Simulation summary

At the r2SCAN level, CsLiZnSe2 (space group I-4m2) (remark: without LO-TO splitting) shows a highest zone-center phonon of 369 cm⁻¹.

According to SCAN+rVV10, ScIn3O4Cl2Br2 (space group Fmm2) (remark: doubtful) has a hole mass (harmonic mean over directions) of 1.677 m_e.